Simulation summary

MACE-MPA-0 (machine-learned potential) predicts that MnFe2Ni2 [I4mm] has a bulk modulus of 129 GPa.
r2SCAN gives a (11-20) slab of SrAl2Si2 [P-3m1] (d_slab = 8.4 Å) (remark: doubtful: it includes the strain energy of another functional's geometry) a surface energy of 0.9 J/m2.
PET-OMAD-S (machine-learned potential) gives RuIr [R-3m] a volume of 14 Å³/atom.
PBEsol predicts that Sr4Mg2P3Cl3 [C2/m] has a volume of 28 Å³/atom.
PBE predicts that a neutral Ga vacancy in Sc3GaC [Pm-3m] (35-atom cell, from the pure elements) has a defect formation energy of 3.7 eV.
PET-OMat-S (machine-learned potential) predicts that a neutral silicon vacancy (V_Si) (site 2 of 3) in SiSn [P3m1] (supercell size: 24 atoms, chemical potential limit: Si-rich) has a defect formation energy of 1.4 eV.
LDA predicts that a (11-20) slab of MgPb [R-3m] (d_slab = 8.9 Å) has a surface energy of 0.7 J/m2.
r2SCAN gives Sb substituting for Ge (6-fold site) in PtNi3Ge2Si2 [Amm2] (12.5% Sb) a density of states within about 0.4 eV of the Fermi level of 0.314 states/eV per atom.